Computed values

We ran rev-vdW-DF2 on Nb at the Sn position (site 2 of 2) in trigonal TaSn₄Se₁₀ in P3̄m1 (1-in-12 replacement) and found that its D(E) averaged from about 0.4 eV below to about 0.4 eV above E_F is 0.234 states/eV per atom. When monoclinic BaMo₂WSe₃ in P2₁/m is calculated with DFT-PBEsol, the D(E) averaged from about 0.4 eV below to about 0.4 eV above E_F is 0.466 states/eV per atom and the mixing enthalpy with respect to P63/m BaMo₃Se₃ and P63/m BaW₃Se₃ is -1.877 meV per atom. When Pd at the In position in damiaoite (PtIn₂) (1-in-16 replacement) is calculated with optB88-vdW (remark: doubtful), the D(E) averaged from about 0.4 eV below to about 0.4 eV above E_F is 0.382 states/eV per atom. When tetragonal Ba₂Pt₅Si in I4mm is calculated with hybrid DFT (HSE06), the D(E) averaged from about 0.4 eV below to about 0.4 eV above E_F is 0.276 states/eV per atom. When Pt substituting for Au (site 3 of 4) in Pd3Au7 in C2/m (2.86% Pt) is calculated with DFT (LDA), the D(E) averaged from about 0.4 eV below to about 0.4 eV above E_F is 0.450 states/eV per atom. When a neutral Ba-site vacancy in orthorhombic BaAgSi in Immm (supercell of 24 atoms) is calculated with TM, the D(E) averaged from about 0.4 eV below to about 0.4 eV above E_F is 0.585 states/eV per atom. When a neutral Ag-site vacancy (site 2 of 5) in trigonal Ag₅In₃ in P3m1 (supercell of 32 atoms) is calculated with DFT-PBEsol, the D(E) averaged from about 0.4 eV below to about 0.4 eV above E_F is 0.335 states/eV per atom. We ran DFT (r2SCAN) on a neutral Ta-site vacancy (site 1 of 2) in trigonal TaWC in P3̄m1 (supercell of 48 atoms) and found that its D(E) averaged from about 0.4 eV below to about 0.4 eV above E_F is 0.391 states/eV per atom. When Si at the In position in orthorhombic Hf₃InN in Cmcm (1-in-6 replacement) is calculated with DFT (r2SCAN), the D(E) averaged from about 0.4 eV below to about 0.4 eV above E_F is 0.449 states/eV per atom. We ran r2SCAN+rVV10 on Cr substituting for Nb in Nb2In in I4/mmm (1 in 18) and found that its D(E) averaged from about 0.4 eV below to about 0.4 eV above E_F is 0.739 states/eV per atom. We ran r2SCAN+D3(BJ) on a neutral Fe-site vacancy (11-fold site) in hexagonal Fe₃GeTe₂ (FGT) in P6₃/mmc (supercell of 36 atoms) and found that its D(E) averaged from about 0.4 eV below to about 0.4 eV above E_F is 0.590 states/eV per atom, its spin polarisation near the Fermi level is -19.09 %, its total spin moment per cell is 41.15 Bohr magnetons and its largest atomic spin magnetic moment is 2.824 Bohr magnetons. We ran optB88-vdW on Sc10Ga3As3 in P-62m (remark: doubtful: the average over energy may be far from the value at the Fermi level itself, and can even change the other way) and found that its D(E) averaged from about 0.4 eV below to about 0.4 eV above E_F is 0.771 states/eV per atom.